Formula & Space group & System & Functional & Remark & Result \\
\hline
β-Ga2O3 & C2/m & Ir on Ga's site, charge +2, spin 1, on the Ga site with 6 O at a mean 2.00 Å, about Cs symmetry, nucleus: O with 1 Ir at 1.93 Å and 3 Ga at 1.94 to 2.22 Å, 1.93 Å from the atom with the most spin & PBEsol on HSE06 geometries & - & Fermi contact hyperfine coupling a$_{iso}$ of ¹⁷O -1.75 MHz; uniaxial hyperfine constant b of the oxygen-17 nucleus (A∥ = a + 2b) 4.58 MHz; ¹⁷O quadrupolar coupling constant C$_Q$ -3.53 MHz; ∫(ρ↑ − ρ↓) dV over the atom's Voronoi cell 0.112 electrons \\
InP & - & C$_{i}$, charge state 0, 2 unpaired spins, defect concentration 1e20 cm⁻³ & r²SCAN + T-matrix and Boltzmann transport & this method missed its lab check; leaves out scattering by the defect's spin or reorientation; rough, as an atom is too loosely held to be harmonic & mean defect scattering rate of 0.5 THz phonons 0.11 ns⁻¹; mean defect scattering rate of 1 THz phonons 3.6 ns⁻¹; mean defect scattering rate of 1.5 THz phonons 59 ns⁻¹; mean defect scattering rate of 2 THz phonons 46 ns⁻¹; mean defect scattering rate of 3 THz phonons 40 ns⁻¹ \\
MoF6 adsorbed on fluorinated anatase TiO2(101), with 5.2 terminal F and 5.2 bridging F per nm² & - & coverage 0.86 per nm², intact & ωB97M-V//r²SCAN+rVV10 & not checked against measurements & E$_{ad}$ (negative values indicate attraction to the surface) -0.29 eV \\
GaN & - & nearest-neighbor Fe$_{Ga}$–Va$_{N}$ pair, M$_{tot}$ = 5 μ_B at q = +3, M$_{tot}$ = 4 μ_B at q = +2, metastable state at q = +3 & DFT-r2SCAN & one charge would lose its carrier to a band & mass-weighted displacement ΔQ between charge states +3 and +2 2.47 amu^½ Å; maximum ionic displacement between the +3 and +2 charge states 0.15 Å \\